DFT results

Formula, System, Functional, Remark, Initial-state O 1s binding-energy shift (relative to its element's mean in the defect-free film) [eV], Initial-state O 1s binding-energy shift (relative to the same atom without the defect) [eV]
InGaZnO4 quenched into the amorphous state at 3 K ps⁻¹, "O atom (bonded to 3 In and 1 Zn; 3.53 Å from the defect) at an O vacancy holding two H (charge +2; as one H on metal and a hydroxyl; the missing O was bonded to 2 In and 1 Zn; nearest metals In at 2.1 Å, Zn at 2.1 Å, In at 2.2 Å, Ga at 2.9 Å and Zn at 3.4 Å)", r²SCAN, "not checked against measurements; a learned potential made the glass; without the cell's charged background, about 0.2 eV higher per unit of positive charge; with the core hole its sign may differ", 0.20, 0.07